Simulation summary

[PBE0-D3(BJ)//ωB97X-D3(BJ)] the gas-phase ligand exchange Ga(C2H5)(CH3)2 + Al(CH3)3 → Ga(CH3)3 + Al(C2H5)(CH3)2 (remark: not checked against measurements): ΔH of reaction at 298 K = 3.0 kJ mol⁻¹
[r²SCAN-D4//ωB97X-D3(BJ)] gas-phase abstraction SiH(N(CH3)2)3 + CH3 → SiH(N(CH2)(CH3))(N(CH3)2)2 + CH4: ΔH of reaction at 298 K = -58.0 kJ mol⁻¹
[ωB97M-V//ωB97X-D3(BJ)] oxidative addition reaction RhH(CO)3 + Cl2 → RhHCl2(CO)3 in the gas phase (remark: this method missed its lab check on transition metals' reaction enthalpies; the path may end in a higher isomer of the product): ΔH of reaction at 298 K = -216.6 kJ mol⁻¹, Gibbs free energy of reaction at 100 °C and 1 bar = -158.9 kJ mol⁻¹, Gibbs free energy of reaction at 200 °C and 1 bar = -142.8 kJ mol⁻¹, Gibbs free energy of reaction at 300 °C and 1 bar = -126.8 kJ mol⁻¹, Gibbs free energy of reaction at 400 °C and 1 bar = -110.8 kJ mol⁻¹
[r²SCAN-D4//ωB97X-D3(BJ)] the gas-phase ligand exchange Ti(CH3)F3 + Al(CH3)3 → Ti(CH3)2F2 + Al(CH3)2F (remark: not checked against measurements): ΔH of reaction at 298 K = 11.9 kJ mol⁻¹